Calculated properties

- monoclinic Nb2PtSe6 (space group C2/m, monoclinic), under 2 GPa pressure: LDA near-Fermi-level density of states (DOS, window half-width ≈ 0.2 eV) 0.206 states/eV per atom
- monoclinic Sc4PAsBi2 (space group P2/m, monoclinic), ε_biax = -2% in the (010) plane: OFR2 near-Fermi-level density of states (DOS, window half-width ≈ 0.2 eV) 0.228 states/eV per atom, strain energy 8.888 meV per atom, ⟨σ∥⟩ (tension positive) -3.277 GPa
- Ba2CuP2 (space group Cmc21), +4.5% shear strain between [100] and [001]: HSE06 (remark: doubtful: the run may have ended in a false, metastable or unconverged electronic or spin state) near-Fermi-level density of states (DOS, window half-width ≈ 0.2 eV) 0.397 states/eV per atom
- monoclinic HgSnPb2Se4 (space group P2/m, monoclinic): MS2 near-Fermi-level density of states (DOS, window half-width ≈ 0.2 eV) 0.121 states/eV per atom